First-principles data

Task: estimate the r2SCAN result for Gd$_{3}$CmZr$_{4}$O$_{14}$ in R$\bar{3}$m.
Answer: absolute value of the spin moment μ$_{S}$ at the Gd site (SOC included) 6.82 μB, magnitude of the Cm spin magnetic moment with spin-orbit coupling 6.22 μB and total spin magnetization with SOC 14.08 μB per formula unit

Q: What does r²SCAN+rVV10 give for RbCoTiTe$_{3}$ in P2$_{1}$/m?
A: The absolute value of the spin moment μ$_{S}$ at the Co site (SOC included) is 1.86 μB.